Simulation summary

formula & symmetry & system & theory & remark & E$_{b}$ to the dislocation (E$_{b}$ > 0 attractive), E$_{F}$ − E$_{VBM}$ = 0.57 eV [eV] & E$_{b}$ to the dislocation (E$_{b}$ > 0 attractive), E$_{F}$ − E$_{VBM}$ = 1.74 eV [eV] \\
\hline
SiC (carborundum) & P6$_{3}$mc, No. 186 & interstitial Na at the C core of the vacancy-type Frank partial dislocation, 4H polytype, b = 1/4[0001], line direction ⟨11-20⟩, fault plane (0001), lowest-energy core found, one defect every 12.3 Å along the line & r²SCAN & this method missed its lab check in Si; the clean core has a lower form, which was corrected for; the core shifts or is rebuilt, so it depends on the defects' spacing & 4.05 & 4.56 \\